Simulation summary

compound & space group & system & theory & remark & result \\
\hline
Si$_{3}$Ge (P-4m2) with a substitutional Te concentration of 3.8×10²⁰/cm³ (1.04% of Si lattice sites) & - & ordered alloy, neutral dopant supercell, mm2 site bonded to 2 Si and 2 Ge, cell not relaxed after doping (undoped r2SCAN lattice), no spin-orbit & HSE06 on r2SCAN geometries & not checked against measurements; another form is close in energy, and other methods may prefer it; its carriers are neither clearly free nor bound & energy of the electron valley a fraction 0.33 from Γ toward Z, referenced to the CBM, undoped host 0.180 eV; variation with doping of E$_{c}$ − E$_{CBM}$ for the valley at 0.33 of the way from Γ to Z -0.061 eV \\
Re(0001) (clean surface) & - & ordered monolayer of the amine C6H7N (R-NH2 → RNH2*, R = phenyl), 2-molecule cell, 4.36 molecules/nm² & optB88-vdW on rev-vdW-DF2 geometries & this kind of calculation missed its lab check; such changes were mostly too negative; noisy by about 0.05 eV; not every molecule is bonded to the surface & work function difference (coated minus uncoated) -1.78 eV \\
amorphous In-Ga-Zn oxide (In:Ga:Zn = 2:1:2) & - & Zn atom (bonded to 4 O and 1 H; to 5 O without the defect; 1.67 Å from the defect) at an O vacancy holding one H (charge -1; as H on metal; the missing O was bonded to 1 Ga and 3 Zn; nearest metals Zn at 1.7 Å, Ga at 2.1 Å, Zn at 2.5 Å, Zn at 2.8 Å and In at 2.8 Å) & LAK on r2SCAN geometries & such values missed their lab check; a learned potential made the glass; it may ionize in a larger cell; metals trap two of the electrons, and in HSE06 such forms are almost never as stable as charge +1 & ⁶⁷Zn quadrupolar coupling constant C_Q 24.9 MHz \\
vacant Ga site near the interface of pseudomorphic Al$_{0.5}$Ga$_{0.5}$N on GaN(0001) & - & 1.0 Å into the GaN from interface 1 (Ga-face (0001) GaN against Al$_{0.5}$Ga$_{0.5}$N), site bonded to 4 N & HISS & one site in one model; the same calculation in HSE06 missed its lab check & effective electron correlation energy, U_eff, of the defect in charge state -1 0.50 eV; effective electron correlation energy, U_eff, of the defect in charge state -2 0.42 eV \\
bare (110)-oriented Mo & - & band of the C-H stretch of CH bonded to two C and Co (the higher in wavenumber of 2 such; 3 modes per cell) at the reacting site after the step CoCp(CO)2 → Co(C5H5)(CO)* + CO*, simulation cell of 1.1 nm² & GGA-PBEsol & such values missed their lab check in r2SCAN+rVV10; the product may have lower forms & intensity-weighted centroid of the harmonic frequencies 3160 cm⁻¹ \\
(101)-oriented TiO$_{2}$/GeO$_{2}$ superlattice in the rutile structure & - & P21/c phase, 3/1 stacking of cation planes, no applied stress, in the undistorted rutile frame & GGA-PBEsol & the same calculation in PBEsol on the r2SCAN+rVV10 structure missed its lab check & optical dielectric constant ε$_{opt}$ (E ∥ a) 6.33; ε$_{∞}$ along b 6.43; optical-frequency dielectric constant for E ∥ c 7.47 \\
fluorinated bixbyite Y2O3(111), with 3.1 bridging F per nm², after adsorbing 4.1 HF per nm² & - & 1.94 nm² cell & r2SCAN+rVV10 & a rebuilt layer, which a real surface needn't reach & q_Y from Bader analysis before modification, averaged over surface Y that will bond to 1 added F 2.22 e; final-state mean Bader charge of surface yttrium bonded to 1 added F 2.26 e; average intact back-bond distance to F and O prior to modification, for surface Y subsequently coordinated by 1 added F 2.282 Å; mean interatomic distance along the retained back-bonds between surface Y bound to 1 newly introduced F and its F and O neighbours, following modification 2.325 Å \\
Ge(001)-(2×1):Cl surface, apart from the reacting sites & - & reaction F* + H* → HF(g) (recombinative desorption) at the two atoms of one dimer (Ge-F and Sn-H), surface supercell of 2.56 nm² & r2SCAN+rVV10 & - & R(F-H) in the transition-state geometry, new bond 1.32 Å; TS bond length of the Sn–H bond that is cleaved 1.95 Å; TS bond length of the Ge–F bond that is cleaved 1.93 Å; lower bound on the imaginary vibrational wavenumber of the transition state 1128 cm⁻¹ \\
homogeneous gas reaction in which Sn(CH$_{3}$)Cl$_{3}$ and Al(CH$_{3}$)$_{3}$ swap ligands to yield Sn(CH$_{3}$)$_{2}$Cl$_{2}$ and Al(CH$_{3}$)$_{2}$Cl & - & - & ωB97M-V//ωB97X-D3(BJ) & not checked against measurements & enthalpy change from reactants to products at 298 K -83.8 kJ mol⁻¹; Δ$_{r}$G(100 °C, 1 bar) -87.3 kJ mol⁻¹; Δ$_{r}$G(200 °C, 1 bar) -88.5 kJ mol⁻¹; Δ$_{r}$G(300 °C, 1 bar) -89.6 kJ mol⁻¹; Δ$_{r}$G(400 °C, 1 bar) -90.8 kJ mol⁻¹ \\
γ-InSe (R3m) with 3.12 at.% of the Se sublattice occupied by N (5.3×10^20 cm^-3) & - & bulk layered crystal, periodic array of neutral dopants, site beside 3 In (in its layer's upper half, along z), at the undoped r2SCAN+rVV10 lattice, a competing form, moved to the site beside 3 In (in its layer's lower half, along z), site symmetry 3m & r2SCAN+rVV10 & not checked against measurements & excess energy over the preferred structure with the dopant on a site of 3m symmetry 0.01 eV; average N nearest-neighbor distance 2.139 Å; magnitude of the N off-centring from the lattice site 0.68 Å; M$_{tot}$ per dopant 0.94 Bohr magnetons \\
β-Si3N4 & P63/m & Hg on Si's site, charge -3, spin 1/2, about Cs symmetry, nucleus: N with 3 Si at 1.74 to 1.79 Å, 2.61 Å from the atom with the most spin & DD-PBE0 on HSE06 geometries & this charge is never the stable one & a$_{iso}$(¹⁴N) 9.15 MHz; ¹⁴N dipolar HFCC A$_{dip}$ (A∥ = A$_{iso}$ + 2A_dip) 4.48 MHz; ¹⁴N nuclear quadrupole coupling constant -2.03 MHz; net spin within the atom's Voronoi cell 0.086 electrons \\
baddeleyite-type hafnium oxide & - & Cu-Al pair (Cu$_{i}$–Al$_{Hf}$), charge -1, spin 1/2, about C1 symmetry, nucleus: Hf with 7 O at 2.07 to 2.26 Å and 1 Cu at 2.71 Å, 2.71 Å from the atom with the most spin & HSE & hardly checked against measurements for such a metal; this charge is never the stable one; the orbital term is left out, and may be large; the isotropic part lacks core polarization & ¹⁷⁷Hf A-tensor eigenvalue of smallest magnitude -1.68 MHz; principal component of A(¹⁷⁷Hf) with the second-largest magnitude -3.75 MHz; ¹⁷⁷Hf principal hyperfine coupling constant (largest in magnitude) 10.6 MHz \\
bare (100)-oriented MgO surface & - & ordered monolayer of the sulfonic acid C6H6O3S (R-SO3H → RSO3* + H*, R = phenyl, H* on a surface anion) & optB88-vdW on rev-vdW-DF2 geometries & not checked against measurements; a small difference, which magnifies errors & differential reaction energy per molecule from 3.25 to 3.79 molecules/nm² (negative = favorable) -3.1 eV; differential reaction energy per molecule from 3.79 to 4.55 molecules/nm² (negative = favorable) -1.4 eV \\
clean silicon (001) surface with a 2×1 reconstruction & - & reaction SnH4(g) → SnH3* + H* (dissociative adsorption) at neighbouring atoms of two dimers in one row (bare Ge and bare Ge), surface supercell of 2.36 nm² & r2SCAN+rVV10 & this method missed its lab check on barriers; a barrierless path may exist; a state with two lone dangling bonds may have a lower, spin-polarized form & ΔE‡ (from the adsorbed state) 0.33 eV \\
6-atom Sn cluster adsorbed on H-passivated Si(100)-2×1, one H bonded to every dimer atom & - & lowest-energy structure found, unreacted with the surface & rev-vdW-DF2 & the same calculation in r2SCAN+rVV10 missed its lab check; the program warned about an electronic state & average binding energy per atom of the supported cluster, free-atom reference (positive = bound) 2.75 eV \\
β-Ga2O3 & C2/m & Li on Ga's site next to Zr on Ga's site, charge -1, on the Ga site with 6 O at 1.94 to 2.07 Å, atom: Li with 6 O at 1.95 to 2.36 Å, part of the defect & HSE06 ΔSCF on r2SCAN geometries & such values missed their lab check, which had only other elements & Li 1s XPS chemical shift vs. Li on the Ga site (q = -2) 0.58 eV \\
one adsorbed Pt atom on a (111)-oriented Au substrate compressed by 1.5% along both in-plane directions & - & - & transition-state theory on PBEsol with r2SCAN+rVV10's prefactor & not checked against measurements & surface-diffusion hop rate per path, lowest-barrier direction, 25 °C 1e+10 s⁻¹; surface-diffusion hop rate per path, lowest-barrier direction, 100 °C 3e+10 s⁻¹; surface-diffusion hop rate per path, lowest-barrier direction, 250 °C 1e+11 s⁻¹ \\
wurtzite beryllium oxide & P6$_{3}$mc, #186 & H-H pair (H$_{i}$–H$_{i}$), q = 0, C3v & HSE06 at r2SCAN's lattice & - & H–H bond length at the defect 0.708 Å \\
adsorbate-free Co (0001) facet & - & Cl atom (in Cl3Si; bonded to Si, and to Co of the surface; one of 2 alike) of the adsorbed product of the step SiCl4 → SiCl3* + Cl*, at a coverage of 1.19/nm² & r2SCAN+rVV10 & the product may have lower forms & chlorine–silicon bond length 2.16 Å; Cl–Co bond length to the surface 2.52 Å; vertical position with respect to the top non-H surface atom prior to adsorption 2.6 Å \\
Y on Hf's site in a stack of monoclinic HfO$_{2}$(010) between TiN(001) electrodes with 7.5 more O per nm² & - & N = 9.4×10¹³ cm⁻², m-HfO$_{2}$ site coordinated to 7 O, 3.1 Å from the electrode's outermost plane at interface 1 & LAK & one site in one model; includes a wider rearrangement of the stack; not checked against measurements & defect formation energy at the electrode's E$_{F}$, with hcp Y and hcp Hf as reservoirs 0.70 eV \\
adsorbate-free Cu (111) facet & - & surface Cu atom (bonded to H and 9 Cu, and to Si of the adsorbate; 0.2 Å above the adsorbate-free surface's top heavy atom) beside the adsorbed product of the step SiH2* → SiH* + H* (earlier: SiH4 dissociates at its bond to H, then the fragment gives H to the face), at a coverage of 1.14/nm² & r2SCAN+rVV10 & the product may have lower forms & copper–hydrogen bond length 1.72 Å; minimum Cu–Cu bond length 2.51 Å; Cu-Cu bond length (max) 2.70 Å; interatomic distance of the Cu-Si bond (substrate to adsorbate) 2.65 Å \\
amorphous oxide with a metal composition of In:Ga:Zn = 3:2:1 & - & O atom (bonded to 2 In and 1 Ga; 3.86 Å from the defect) at interstitial H (charge -1; as H on metal; nearest metals Zn at 1.7 Å, In at 2.0 Å, Ga at 3.0 Å, In at 3.3 Å and Zn at 3.4 Å) & r²SCAN & such values missed their lab check; a learned potential made the glass; usually not the lowest form at this charge; includes a lasting rearrangement of the glass & electric quadrupole coupling constant C_Q of the O-17 nucleus 4.79 MHz; η$_{Q}$ 0.58 \\
zirconia & Pca2$_{1}$, #29 & polar o-phase (b < c < a setting), (001)[100] shear, remaining stresses relaxed & r²SCAN & - & normal strain ε$_{n}$ across the shear plane at γ = 1.4% 0.0 %; normal strain ε$_{n}$ across the shear plane at γ = 3.5% 0.1 %; normal strain ε$_{n}$ across the shear plane at γ = 5.2% 0.2 %; normal strain ε$_{n}$ across the shear plane at γ = 6.1% 0.2 %; normal strain ε$_{n}$ across the shear plane at γ = 6.5% 0.3 %; normal strain ε$_{n}$ across the shear plane at γ = 7% 0.3 % \\
zinc-blende gallium phosphide & F$\bar{4}$3m, #216 & S-N pair (S$_{P}$–N$_{P}$), charge 0, spin 1/2, about Cs symmetry, nucleus: Ga with 1 N at 2.03 Å and 3 P at 2.39 to 2.42 Å, 3.28 Å from the atom with the most spin, mean of 2 alike & r2SCAN on HSE06 geometries & this charge is never the stable one; rough, as it's sensitive to the k-mesh; the isotropic part lacks core polarization; in a test radical the isotropic part was over 25% off the all-electron value & ⁶⁹Ga isotropic hyperfine coupling 117 MHz; ⁶⁹Ga anisotropic hyperfine parameter b (A∥ = a + 2b) 3.79 MHz \\